Calculated properties

| compound | symmetry | case | functional | remark | result |
|---|---|---|---|---|---|
| As1 Au5 Mg1 | P4/mmm | - | r²SCAN | - | N(E) within ~0.4 eV of E_F 0.353 states/eV per atom |
| CoPS | Pmn21 | - | PET-OMat-S (machine-learned potential) | - | V/N 13.6 Å³/atom |
| Ag6 Co3 Cu6 Ru1 | Pm | - | PBEsol | - | ρ 10.10 g/cm3; mean nearest-neighbor separation 2.600 Å; length of lattice vector a 4.638 Å; length of lattice vector b 2.657 Å; lattice parameter c 17.50 Å; cell angle beta (conventional cell) 95.05 deg |
| Cl9 Nb2 S4 Tl5 | Immm | point defect Cd_Tl (6-fold site), 1 in 10 | DD-r2SCANH | doubtful | net spin magnetization integrated over the cell 1 μ_B |
| HfTiGe | Fmmm | - | r²SCAN | - | length of lattice vector a 5.340 Å; length of lattice vector b 5.343 Å; lattice parameter c 14.79 Å; ρ 9.409 g/cm3; mean nearest-neighbor separation 2.715 Å; average nearest-neighbor distance around Hf (CN = 5) 2.768 Å |
| B2 Ba2 Cd1 O6 | - | (100)-cut slab, about 8 Å thick | LDA | - | ionization potential (IP) 4.42 eV |
| Ca3 Cu8 Ga3 | P-1 | - | HSE06 | - | N(E) within ~0.4 eV of E_F 0.326 states/eV per atom |
| Ca1 Nb1 O3 | R3c | point defect Ag_Ca, 1 in 6 | AM05 | - | N(E) within ~0.4 eV of E_F 0.295 states/eV per atom |
| C1 La4 Se3 | P2/c | neutral point defect V_La (next to 2 C and 4 Se), 32-atom cell | vdW-DF3-opt2 | - | N(E) within ~0.4 eV of E_F 0.349 states/eV per atom |
| Cd2 P4 Sr3 | C2/m | (0 1 0) surface plane, 6.4 Å film | r²SCAN | doubtful: the gap is so narrow that the bands may be crossed or inverted | calculated E_g^dir 0.053 eV |
| HfCoSi | Pnma | Mo substituting for Co, 1 in 8 | SOGGA11 | - | N(E) within ~0.4 eV of E_F 0.688 states/eV per atom |
| Al8 Cu1 Rh2 | C2/m | (0 1 0) surface plane, 6.8 Å film | PBEsol | - | work function 4.43 eV |
| alpha-As | - | point defect Sn_As, 1 in 54 | r2SCAN+D3(BJ) | doubtful | ΔE_sub -0.20 eV |
| Au1 Bi1 | - | (110)-cut slab, about 10 Å thick, with Cu for the outermost Au | r²SCAN | - | calculated energy gap 0.00 eV |
| La1 Ru2 Si2 Sr1 | P4mm | neutral point defect V_Si (site 2 of 2), 24-atom cell | r²SCAN | - | N(E) within ~0.4 eV of E_F 0.558 states/eV per atom |
| KLiMnCl6 | P312 | (11-20) surface, 9.3 Å film | HSE06 | doubtful: the cell's symmetry or starting geometry may have kept it from a lower structure | E_surf 0.27 J m⁻² |
| Ba1 N3 W1 | C2/m | (0 1 0) surface plane, 5.8 Å film | HSE06 | - | E_surf 0.83 J m⁻² |
| chalcopyrite CdSnAs2 | I-42d | Sb substituting for Sn, 1 in 8 | r²SCAN | - | mean dopant-site bond length (CN = 4) 2.685 Å |
| Mo9 Ni1 Si6 | C2 | neutral point defect Ni_Mo (6-fold site), 32-atom cell | r²SCAN | - | N(E) within ~0.4 eV of E_F 0.547 states/eV per atom |
| La3Pt2Cu2Ge4 | Immm | - | r²SCAN | - | length of lattice vector a 4.279 Å; length of lattice vector b 4.358 Å; lattice parameter c 24.59 Å |
| Sr2SiO4 | Fddd | (001) surface, 6.4 Å film | r²SCAN | - | electron affinity χ 2.03 eV |
| Co4 Ta1 Ti5 | P4/mmm | (1 1 0) surface plane, 8.3 Å film | PBEsol | - | work function 4.15 eV |
| Co1 Ir1 La1 | Imma | - | PBEsol | - | N(E) within ~0.4 eV of E_F 1.206 states/eV per atom |
| Cd4 Mn1 Se4 Te1 | I-4 | neutral point defect V_Se, 30-atom cell | revM06 | - | calculated widest DOS gap near the Fermi level E_F 3.650 eV; calculated ε(lowest unoccupied) − ε(highest occupied) 3.650 eV; net spin magnetization integrated over the cell 15 μ_B; maximum local spin moment 4.579 μ_B |